Computed values

| formula | symmetry | system | method | remark | result | expt. |
|---|---|---|---|---|---|---|
| Y5CN4 | #166 | - | DFT-PBEsol | - | average DOS within approximately ±0.4 eV of the Fermi level 0.261 states/eV per atom | - |
| NbCrTe5 | #11 | (001) facet, 20.1 Å film | DFT-PBEsol | - | surface energy per unit area 0.42 J/m2 | - |
| In3Ga4Ge2 | #189 | (10-10) facet, 12.5 Å film | DFT-r2SCAN | - | surface energy per unit area 0.46 J/m2 | - |
| Ba2IrPtGe | #129 | neutral point defect V_Ir, 30-atom cell, from the pure elements | TM | doubtful: it includes the strain energy of another functional's geometry | E_form 1.40 eV | - |
| TaCo2Al | Fm-3m | Cd substituting for Al, 1 in 8 | optB86b-vdW | doubtful | spin polarisation near the Fermi level 3.36 % | - |
| RbCuF3 (rubidium copper trifluoride) | #65 | point defect Na_Rb, 1 in 6 | DFT-PBEsol | - | average DOS within approximately ±0.4 eV of the Fermi level 0.335 states/eV per atom | - |
| Hf4MoPd | P4/mmm | - | DFT (LDA) | - | average DOS within approximately ±0.2 eV of the Fermi level 1.270 states/eV per atom | - |
| Ag2NiGaF8 | #65 | (010) facet, 7.4 Å film | DFT-HSE06 | - | net magnetization 0.08 μB per atom | - |
| Bi2O2Te (bismuth oxytelluride) | #139 | point defect Fe_Bi, 1 in 10 | DFT-HSE06 | - | average DOS within approximately ±0.4 eV of the Fermi level 0.134 states/eV per atom; spin polarisation near the Fermi level -0.72 %; M_tot per cell 3.978 μB; maximum spin magnetic moment on a single atom 3.555 μB | - |
| NbGe2 | P6422 | (0001) surface, 13.5 Å film | r²SCAN+SOC | - | work function φ 4.29 eV | - |
| CrPtPdNi | F222 | - | DFT-r2SCAN | doubtful | average DOS within approximately ±0.4 eV of the Fermi level 0.917 states/eV per atom; maximum spin magnetic moment on a single atom 3.111 μB | - |
| CoNiSi2 | P21 | (001) surface, 13.3 Å film | DFT-r2SCAN | - | mean NN distance 2.296 Å; height difference between the highest and lowest nuclei in the film 11.83 Å; minimum nearest-neighbour distance 2.260 Å | - |
| Ag4Cu | I4/mmm | neutral Ag vacancy (next to 8 Ag and 4 Cu), 25-atom cell | DFT-r2SCAN | - | average outward displacement of the defect's nearest neighbors -0.051 Å; displacement d_max of the most displaced host atom 0.091 Å | - |
| TlHBr2 | #140 | (100) facet, 11.0 Å film | DFT-HSE06 | - | electron affinity χ 3.05 eV | - |
| KLiTiCrSe4 | #10 | - | DFT-PBEsol | - | average DOS within approximately ±0.4 eV of the Fermi level 0.413 states/eV per atom; spin polarisation near the Fermi level 66.64 %; maximum spin magnetic moment on a single atom 2.807 μB | - |
| YInZnS3 | #63 | point defect Al_Zn, 1 in 6 | DFT-HSE06 | - | calculated largest energy gap near the Fermi level 2.275 eV; calculated energy gap between occupied and unoccupied states 0.000 eV | - |
| BaWO4 (barium tungstate) | #15 | point defect Ca_W, 1 in 4 | DFT-HSE06 | - | unit cell dimension c 12.87 Å; mean dopant-site bond length (CN = 4) 2.282 Å; relative change in volume per atom 2.988 % | - |
| InAlBP3 | #156 | point defect S_P (next to 1 B), 1 in 27 | DFT-r2SCAN | - | unit cell dimension a 3.750 Å; unit cell dimension c 9.440 Å; ⟨dNN⟩ at the dopant site 2.026 Å; relative change in volume per atom -0.267 % | - |
| Ta2Nb3V2N7 | #156 | - | MS-PBEl | - | calculated energy gap between occupied and unoccupied states 0.000 eV | - |
| ordered Ta0.5Nb0.5Mo | #35 | (010) facet, 4.6 Å film | HSE12 | - | average DOS within approximately ±0.2 eV of the Fermi level 0.714 states/eV per atom | - |
| AuIn | #63 | (001) facet, 12.8 Å film | DFT-HSE06 | - | calculated electronic band gap 0.00 eV | bulk AuIn (phase not stated): band gap 0 eV (a metal, no gap) |
| B3 lithium chloride | - | (110) facet, 15.4 Å film | DFT-r2SCAN | - | VBM depth below vacuum 7.88 eV | - |
| NbPdSi | #62 | (110) facet, 8.1 Å film | DFT-r2SCAN | - | mean NN distance 2.461 Å; height difference between the highest and lowest nuclei in the film 7.344 Å; minimum nearest-neighbour distance 2.339 Å | - |
| RuAsSe | P21 | - | PET-OMat-S (machine-learned potential) | - | ΔHf -0.41 eV per atom | - |